When the metal with the most spin at an O vacancy holding one H (charge 0; with one electron trapped on metals) in amorphous phase of In-Ga-Zn-O with 2:1:1 cation stoichiometry is calculated with r²SCAN (remark: not checked against measurements; a learned potential made the glass; this method's Ga and In couplings were 30 to 70% too small in two measured radicals; the isotropic part lacks core polarization; such forms are almost never the stable ones; some sites may ionize in a larger cell; some sites ionize in HSE06; some sites have a separate and much higher structure than the next lower charge's), the isotropic ⁶⁹Ga hyperfine coupling (mean over 5 sites where that is Ga) is 2054 MHz, the isotropic ⁶⁹Ga hyperfine coupling (lowest of 5 sites where that is Ga) is 971 MHz, the isotropic ⁶⁹Ga hyperfine coupling (highest of 5 sites where that is Ga) is 2781 MHz and the scatter (1σ) of the isotropic ⁶⁹Ga hyperfine coupling (over 5 sites where that is Ga) is 739 MHz.

When a Ga atom (neighbours O at 1.81, 1.85, 1.98 and 1.98 Å; nearest metal In at 2.90 Å; 4.48 Å from the defect) at an O vacancy holding one H (charge 0; as H on metal; the missing O was bonded to 1 In and 2 Ga; nearest metals Ga at 1.7 Å, Ga at 1.9 Å, Ga at 3.0 Å, Ga at 3.2 Å and In at 3.3 Å) in a-In-Ga-O (cation ratio In:Ga = 1:2) is calculated with HSE06 on r2SCAN geometries (remark: not checked against measurements; a learned potential made the glass; it may ionize in a larger cell; this method's Ga and In couplings were 30 to 70% too small in two measured radicals; the isotropic part lacks core polarization; this form is never the stable one in HSE06), the isotropic ⁶⁹Ga hyperfine coupling is 1079 MHz, the principal ⁶⁹Ga hyperfine value (smallest in size) is 1034 MHz, the principal ⁶⁹Ga hyperfine value (middle in size) is 1036 MHz and the principal ⁶⁹Ga hyperfine value (largest in size) is 1168 MHz.

We ran LAK on r2SCAN geometries on a Ga atom (neighbours O at 1.89, 1.91 and 1.91 Å; nearest metal Zn at 2.97 Å; 2.06 Å from the defect) with the most spin in its sphere at an O vacancy holding one H (charge 0; as H on metal; the missing O was bonded to 3 Ga; nearest metals Ga at 2.0 Å, Ga at 2.0 Å, Ga at 2.1 Å, Ga at 3.2 Å and Ga at 3.4 Å) in a-Ga-Zn-O (cation ratio Ga:Zn = 5:1) (remark: not checked against measurements; a learned potential made the glass; it may ionize in a larger cell; the isotropic part lacks core polarization; this form is never the stable one in HSE06) and found that its isotropic ⁶⁹Ga hyperfine coupling is 4427 MHz, its principal ⁶⁹Ga hyperfine value (smallest in size) is 4358 MHz, its principal ⁶⁹Ga hyperfine value (middle in size) is 4359 MHz and its principal ⁶⁹Ga hyperfine value (largest in size) is 4563 MHz.

We ran HSE06 on r2SCAN geometries on a Ga atom (neighbours O at 1.81, 1.82 and 1.86 Å; nearest metal Ga at 2.85 Å; 1.35 Å from the defect) at an O vacancy with one H 3.4 Å away (charge 0; as H on metal; the missing O was bonded to 2 Ga and 1 Zn; the metals nearest to the vacant site are Ga at 1.3 Å, Ga at 2.0 Å, Zn at 2.6 Å, Zn at 3.1 Å and Zn at 3.4 Å) in amorphous phase of In-Ga-Zn-O with 1:1:2 cation stoichiometry (remark: not checked against measurements; a learned potential made the glass; this method's Ga and In couplings were 30 to 70% too small in two measured radicals; the isotropic part lacks core polarization; this form is never the stable one in HSE06) and found that its isotropic ⁶⁹Ga hyperfine coupling is 377 MHz, its principal ⁶⁹Ga hyperfine value (smallest in size) is 330 MHz, its principal ⁶⁹Ga hyperfine value (middle in size) is 334 MHz and its principal ⁶⁹Ga hyperfine value (largest in size) is 467 MHz.

We ran HSE06 on r2SCAN geometries on a Ga atom (neighbours O at 1.86, 1.87 and 2.06 Å; nearest metal Ga at 3.01 Å; 1.84 Å from the defect) with the most spin in its sphere at an O vacancy holding one H (charge 0; as H on metal; the missing O was bonded to 2 Ga and 1 Zn; nearest metals Ga at 1.8 Å, Ga at 1.8 Å, Ga at 3.5 Å, Zn at 3.6 Å and Zn at 3.6 Å) in a-Ga-Zn-O (cation ratio Ga:Zn = 1:1) (remark: not checked against measurements; a learned potential made the glass; this method's Ga and In couplings were 30 to 70% too small in two measured radicals; the isotropic part lacks core polarization; this form is never the stable one in HSE06) and found that its isotropic ⁶⁹Ga hyperfine coupling is 4383 MHz, its principal ⁶⁹Ga hyperfine value (smallest in size) is 4313 MHz, its principal ⁶⁹Ga hyperfine value (middle in size) is 4318 MHz and its principal ⁶⁹Ga hyperfine value (largest in size) is 4518 MHz.

We ran LAK on r2SCAN geometries on a Ga atom (neighbours O at 1.82, 1.88 and 1.88 Å; nearest metal Zn at 2.74 Å; 1.73 Å from the defect) with the most spin in its sphere at an O vacancy holding one H (charge 0; as H on metal; the missing O was bonded to 1 Ga and 2 Zn; nearest metals Zn at 1.2 Å, Ga at 1.7 Å, Zn at 2.5 Å, Zn at 3.3 Å and Ga at 3.4 Å) in a-Ga-Zn-O (cation ratio Ga:Zn = 1:2) (remark: not checked against measurements; a learned potential made the glass; it may ionize in a larger cell; the isotropic part lacks core polarization; this form is never the stable one in HSE06) and found that its isotropic ⁶⁹Ga hyperfine coupling is 1960 MHz, its principal ⁶⁹Ga hyperfine value (smallest in size) is 1894 MHz, its principal ⁶⁹Ga hyperfine value (middle in size) is 1897 MHz and its principal ⁶⁹Ga hyperfine value (largest in size) is 2089 MHz.

When a Ga atom (neighbours O at 1.83, 1.87 and 1.89 Å; nearest metal Zn at 2.75 Å; 1.82 Å from the defect) with the most spin in its sphere at an O vacancy (charge +1; the missing O was bonded to 2 Ga and 1 Zn; nearest metals Ga at 1.8 Å, Zn at 1.9 Å, Ga at 2.2 Å, Ga at 2.7 Å and Zn at 3.3 Å) in a-Ga-Zn-O (cation ratio Ga:Zn = 2:1) is calculated with HSE06 on r2SCAN geometries (remark: not checked against measurements; a learned potential made the glass; this method's Ga and In couplings were 30 to 70% too small in two measured radicals; the isotropic part lacks core polarization; this form is never the stable one in HSE06), the isotropic ⁶⁹Ga hyperfine coupling is 2250 MHz, the principal ⁶⁹Ga hyperfine value (smallest in size) is 2168 MHz, the principal ⁶⁹Ga hyperfine value (middle in size) is 2172 MHz and the principal ⁶⁹Ga hyperfine value (largest in size) is 2409 MHz.

When a Ga atom (neighbours O at 1.87, 1.88, 2.00 and 2.17 Å; H at 1.68 Å; nearest metal Ga at 2.94 Å; 1.68 Å from the defect) at an O vacancy holding one H (charge 0; as H on metal; the missing O was bonded to 1 In, 1 Ga and 1 Zn; nearest metals In at 1.9 Å, Ga at 1.9 Å, Zn at 2.3 Å, Ga at 3.5 Å and Ga at 3.7 Å) in amorphous phase of In-Ga-Zn-O with 1:4:1 cation stoichiometry is calculated with HSE06 on r2SCAN geometries (remark: not checked against measurements; a learned potential made the glass; it may ionize in a larger cell; this method's Ga and In couplings were 30 to 70% too small in two measured radicals; the isotropic part lacks core polarization; this form is never the stable one in HSE06), the isotropic ⁶⁹Ga hyperfine coupling is 473 MHz, the principal ⁶⁹Ga hyperfine value (smallest in size) is 455 MHz, the principal ⁶⁹Ga hyperfine value (middle in size) is 456 MHz and the principal ⁶⁹Ga hyperfine value (largest in size) is 510 MHz.